When Y on Cd's site in zinc-blende CdTe (F-43m) (charge +1, atom: Te with 3 Cd at 2.89 Å and 1 Y at 2.95 Å, 3.0 Å from the defect) is calculated with r2SCAN ΔSCF (remark: such values missed their lab check, which had only other elements), the core-level Te 3d binding-energy shift (relative to the perfect crystal) is 0.34 eV, the initial-state part of the Te 3d shift (relative to the perfect crystal) is 0.22 eV and the final-state (screening) part of the Te 3d shift (relative to the perfect crystal) is 0.12 eV.